## IrRhCu6 (space group P-6m2), neutral Cu vacancy (site 2 of 2), 24-atom cell
GGA-PBEsol results
mean outward shift of the defect site's first shell of neighbours: -0.024 Å
largest shift of a host atom: 0.116 Å

## hexagonal La2O3 (space group P-3m1, #164), neutral O-site vacancy (6-fold site), 30-atom supercell
GGA-PBEsol results
mean outward shift of the defect site's first shell of neighbours: 0.069 Å
largest shift of a host atom: 0.069 Å

## FeLiP (space group P4/nmm, #129), neutral Fe-on-Li antisite, 24-atom supercell
GGA-PBE results
mean outward shift of the defect site's first shell of neighbours: -0.020 Å
largest shift of a host atom: 0.084 Å

## orthorhombic InS, neutral S-site vacancy, 32-atom supercell
GGA-PBEsol results
mean outward shift of the defect site's first shell of neighbours: -0.340 Å
largest shift of a host atom: 0.389 Å

## HfZrTiSe6 (space group P3m1), neutral Se vacancy (site 6 of 6), 36-atom cell
PBE+D3(BJ) results
mean outward shift of the defect site's first shell of neighbours: 0.252 Å
largest shift of a host atom: 0.266 Å

## Si8Ti3Zr (space group C222, #21), neutral Ti-site vacancy (site 1 of 2), 24-atom supercell
GGA-PBE results
mean outward shift of the defect site's first shell of neighbours: -0.026 Å
largest shift of a host atom: 0.144 Å

## LiMnNbO4 (space group P4_322, #95), neutral Li-on-Mn antisite, 28-atom supercell
GGA-PBE results
mean outward shift of the defect site's first shell of neighbours: 0.032 Å
largest shift of a host atom: 0.194 Å

## AsGa2P (space group C2, #5), neutral P-site vacancy (site 1 of 3), 36-atom supercell
GGA-PBE results
mean outward shift of the defect site's first shell of neighbours: -0.178 Å
largest shift of a host atom: 0.320 Å

## TiMo3N4 (space group P-6m2), neutral N vacancy (next to 6 Mo), under +1.5% of biaxial strain in the (0001) plane, 32-atom cell
GGA-PBE results
mean outward shift of the defect site's first shell of neighbours: 0.014 Å
largest shift of a host atom: 0.068 Å

## thiospinel Cr2FeS4, neutral S-site vacancy, 28-atom supercell
GGA-PBE results
mean outward shift of the defect site's first shell of neighbours: 0.204 Å
largest shift of a host atom: 0.294 Å

## InN4Sc3 (space group Pm-3m, #221), neutral In-on-Sc antisite, 32-atom supercell
r²SCAN results
mean outward shift of the defect site's first shell of neighbours: 0.047 Å
largest shift of a host atom: 0.074 Å

## Ge2Si2TiV (space group F222, #22), neutral vanadium-site vacancy, 36-atom supercell
r²SCAN results
mean outward shift of the defect site's first shell of neighbours: -0.036 Å
largest shift of a host atom: 0.134 Å